DFT results

crystal  space group  method  basal-plane hole effective mass [m₀]  hole effective mass along c [m₀]
Ca3Lu4O9  No. 146  r2SCAN  6.8  1.1